DFT results

The (100) surface of VPd$_7$ (space group I4/mmm, No. 139) (3.9 Å film) was studied in r²SCAN, where its surface energy per unit area equals 1.72 J/m².
The (001) surface of NbNi$_2$ (space group I4/mmm, No. 139) (7.8 Å film) was studied in r2SCAN+rVV10 (remark: doubtful: it includes the strain energy of another functional's geometry), where its surface energy per unit area equals 2.90 J/m².
Within DFT-LDA, a thin (110)-oriented layer of RbScO$_2$ (about 10 Å thick (on the ordered crystal's own axes), with Na for the outermost Rb) is found to have an electron affinity (EA) of 2.27 eV.
A neutral Pt vacancy (site 3 of 4) in Hf$_2$Pt$_9$Ga (space group P4/mmm, No. 123) (24-atom cell, from the pure elements) was studied in GGA-PBEsol, where its ΔE$_f$ equals 2.41 eV.
Within DFT-LDA, Ta$_2$Nb$_4$MoC$_7$ (space group R-3m, No. 166) is found to have a density of states within about 0.4 eV of the Fermi energy of 0.396 states/eV per atom.
In3P2As (space group Pm) was studied in HSE, where its calculated largest energy gap near the Fermi level equals 0.975 eV and its calculated HOMO-LUMO gap equals 0.975 eV.
Within HSE, MnRhCoGa (space group F-43m, No. 216) is found to have a density of states within about 0.2 eV of the Fermi energy of 0.394 states/eV per atom, a spin polarization P close to the Fermi level of -44.59 % and a maximum local spin moment of 3.873 μB.
Si substituting for As in FrK$_2$As (space group Fm-3m, No. 225) (1 in 8) was studied in HSE, where its energy of substitution equals 2.69 eV.
Ti$_2$MnIr$_2$CoAl$_2$ (space group P-4m2, No. 115) was studied in BEEF-vdW (remark: doubtful), where its density of states within about 0.4 eV of the Fermi energy equals 0.483 states/eV per atom, its spin polarization P close to the Fermi level equals 56.26 % and its maximum local spin moment equals 0.697 μB.
Within GGA-PBEsol, neutral antisite Si on the Ni sublattice in ScRuNiSi$_2$ (space group I-4m2, No. 119) (25-atom cell, from the pure elements) is found to have a ΔE$_f$ of 1.25 eV.
Within GGA-PBEsol, In substituting for Sb in Pt$_7$Sb (space group Fm-3m, No. 225) (25% In) is found to have a density of states within about 0.4 eV of the Fermi energy of 0.979 states/eV per atom.
Within HSE, the (010) surface of ScZr$_2$Au$_6$ (space group C2/m, No. 12) (23.0 Å film) is found to have a calculated bandgap of 0.00 eV.